Formula & Symmetry & Case & Method & Result \\
\hline
Co4Fe2SbSi & R-3m & - & PBE & mean atomic volume 12.2 Å³ per atom \\
Cd2SSe & P3m1 & at 10 GPa & PBE & DOS within ~0.4 eV of E_F 0.126 states/eV per atom \\
Ce2HfO6 & Immm & +1% uniaxial strain along [100] & PBEsol & a-axis lattice constant 3.782 angstrom; b-axis length 5.269 angstrom; c 11.08 angstrom; crystallographic density D_x 8.344 g/cm^3; mean nearest-neighbor separation 2.222 angstrom; minimum distance from O to its nearest neighbors 2.177 angstrom \\
Sr2HfTiO6 & I4/m & - & PBEsol+U & mean atomic volume 12.8 Å³ per atom \\